Calculated properties

CuAl3Si2O10 (Pca2_1, orthorhombic)
functional: DFT (r2SCAN)
mass density: 3.55 g/cm³
signed distance to the hull of all other phases (positive above): 50 meV per atom
cohesive energy (E_coh): 6.01 eV/atom

UCo3B2 (P6/mmm, hexagonal)
functional: DFT (r2SCAN)
mass density: 11.35 g/cm³
signed distance to the hull of all other phases (positive above): -47 meV per atom
cohesive energy (E_coh): 5.69 eV/atom
N(E_F): 0.40 per eV per atom

Pb2PtSn3O12 (P2/c, monoclinic)
functional: r²SCAN+rVV10
average volume per atom: 12 Å³ per atom

LaNiIr (Imma, orthorhombic)
functional: DFT (r2SCAN)
total magnetic moment per atom: 0.0 μ_B/atom

Mn3V3O8 (P1, triclinic)
functional: DFT (r2SCAN)
E_form: -2.3 eV/atom

Ta4S (P4/nmm, tetragonal)
functional: r²SCAN+rVV10
sliding energy barrier: 16.03 meV Å⁻²
interlayer sliding barrier (at the harder gap if there are two): 16.03 meV Å⁻²

ZrGaAl2 (I4/mmm, tetragonal), (101) slab
functional: DFT (r2SCAN)
electron work function: 4.5 eV

Be15Al4O21 (P31m, trigonal)
functional: DFT (r2SCAN)
shear elastic modulus: 156 GPa
elastic modulus: 377 GPa

GdSc14TiO24 (P1, triclinic)
functional: DFT (r2SCAN)
B_0: 180 GPa

GaIrO3 (R-3, rhombohedral)
functional: DFT (r2SCAN)
B_0: 239 GPa

Li2Mg2Hg3Al2S9 (P1, triclinic), (100) slab
functional: r²SCAN+rVV10
surface formation energy: 0.6 J/m^2

HfTi4Ni15 (P4/m)
functional: BEEF-vdW
total magnetic moment per atom: 0.0 μ_B/atom

NaCaHO (P4/nmm, tetragonal)
functional: derived from HSE06, and from the study of self-trapping (r²SCAN+rVV10, with the carrier's self-interaction removed), with any spin-orbit correction
theoretical energy gap, corrected for any spin-orbit coupling, minus the depth of the self-trapped hole (STH) state measured from the VBM: 1.47 eV

copper aluminum ditelluride (P-3m1, trigonal)
functional: DFT (r2SCAN)
remark: without spin-orbit coupling
theoretical E_g: 0.0 eV
experimental value: CuAlTe2 (I-42d): band gap 2.06 eV

Ba2Sr2Ni8V7MoO32 (P1)
functional: r²SCAN+U
theoretical smallest direct band-gap energy E_g,dir: 1.30 eV
theoretical E_g^SOC: 1.29 eV

Lu6Zr13N20 (I4/m, tetragonal)
functional: DFT (r2SCAN)
total magnetic moment per atom: 0.0 μ_B/atom

Mo2ReIr3 (Pmma, orthorhombic), (100) slab, slab: large
functional: DFT (r2SCAN)
*H2O adsorption energy ΔE from r2SCAN: -0.81 eV
*NH3 adsorption energy ΔE from r2SCAN: -1.19 eV
r2SCAN adsorption energy difference (H2O minus NH3): 0.38 eV

Zr2As (I4/mmm, tetragonal), (100) slab
functional: r²SCAN+rVV10
surface formation energy: 1.8 J/m^2

half-Heusler titanium cobalt antimonide
functional: hybrid DFT (HSE06)
theoretical E_g: 1.4 eV

FePt2Cd (P4/mmm), elements: metals
functional: DFT (r2SCAN)
lowest antisite pair formation energy: 1.28 eV

NaAgAl2O4 (Pc, monoclinic)
functional: DFT (r2SCAN)
mass density: 4.13 g/cm³
signed distance to the hull of all other phases (positive above): 44 meV per atom
cohesive energy (E_coh): 5.27 eV/atom

KCuHfS3 (Cmcm, orthorhombic)
functional: DFT (r2SCAN)
r2SCAN electronic dielectric constant: 6.53

Ba3Sc2O6 (R-3c, rhombohedral)
functional: DFT (r2SCAN)
shear elastic modulus: 50 GPa
elastic modulus: 129 GPa

Fe3Ni (Cmmm, orthorhombic)
functional: DFT (r2SCAN)
mass density: 8.18 g/cm³
signed distance to the hull of all other phases (positive above): 38 meV per atom
cohesive energy (E_coh): 4.69 eV/atom
N(E_F): 0.71 per eV per atom

Co10GeB3 (Fm-3m, cubic)
functional: DFT (r2SCAN)
mass density: 8.36 g/cm³
signed distance to the hull of all other phases (positive above): 61 meV per atom
cohesive energy (E_coh): 5.06 eV/atom
N(E_F): 1.08 per eV per atom

ThMg35B72 (Amm2, orthorhombic)
functional: DFT (r2SCAN)
mass density: 2.91 g/cm³
signed distance to the hull of all other phases (positive above): 91 meV per atom
cohesive energy (E_coh): 4.85 eV/atom
N(E_F): 0.23 per eV per atom

Sr7Ag24BeF48 (Cm)
functional: DFT (r2SCAN)
remark: the magnetic order is undecided
total magnetic moment per atom: 0.1 μ_B/atom

Sr3P2H4 (C2/m, monoclinic)
functional: r²SCAN+rVV10
theoretical smallest direct band-gap energy E_g,dir: 2.27 eV

SrLa2Cu2O7 (I4/mmm, tetragonal)
functional: DFT (r2SCAN)
total magnetic moment per atom: 0.0 μ_B/atom

LiMgAl4V6O16 (C222_1, orthorhombic)
functional: DFT (r2SCAN)
highest magnetic moment on any atom: 1.79 Bohr magnetons
volume magnetization μ_0M: 0.00 T
magnetic energy difference ΔE = E_other − E_FM (lowest-energy other order): -65 meV per magnetic atom

alpha-silver gallium oxide (R-3m, rhombohedral)
functional: DFT (r2SCAN)
mass density: 7.27 g/cm³
signed distance to the hull of all other phases (positive above): -63 meV per atom
cohesive energy (E_coh): 4.27 eV/atom

La3CSb (Cmmm), (130) surface
functional: DFT (r2SCAN)
surface formation energy: 0.7 J/m^2